Calculated properties

[r2SCAN+rVV10] NaScCl₄ [Pbcn, No. 60]: C44 = 12.7 GPa, C55 = 14.1 GPa, C66 = 8.0 GPa